Task: estimate the DFT-r2SCAN result for tau-boride Ti3Ni20B6.
Answer: net magnetic moment μ 0.00 μB/atom